DFT results

[LAK on r²SCAN geometries] GaAs (F-43m) with Zr on 1.56% of the Ga sites (3.4×10²⁰ cm⁻³), periodic array of neutral dopants, at the undoped r2SCAN lattice, no spin-orbit coupling (remark: not checked against measurements): calculated mean position of the majority-spin Zr d level in the band gap with respect to the valence band top = 1.27 eV, calculated E_min(Zr d, majority spin, gap) − E_VBM = 1.16 eV, calculated top of the majority-spin Zr d impurity band in the band gap, measured from the valence band maximum = 1.34 eV, occupation of the Zr d level in the gap, majority spin = 50 %, Zr weight of the majority-spin Zr d level in the band gap = 70 %